* TiSiC2 [R3m], +0.75% biaxial strain in the (0001) plane: PBEsol on HSE06 bands + SOC one-third of the trace of the hole mobility tensor at 300 K 49.07 cm2/V·s, μ_p (∥ strained plane, avg., 300 K) 33.17 cm2/V·s, 300 K hole mobility in the direction normal to the strained plane 80.86 cm2/V·s
* tetragonal lead titanate [P4mm]: PBEsol on HSE06 bands + SOC one-third of the trace of the hole mobility tensor at 300 K 74.52 cm2/V·s, hole mobility in the ab plane at 300 K 93.68 cm2/V·s, mobility of holes in the c direction at 300 K 36.21 cm2/V·s, μ_p (∥ strained plane, avg., 300 K) 93.68 cm2/V·s, 300 K hole mobility in the direction normal to the strained plane 36.21 cm2/V·s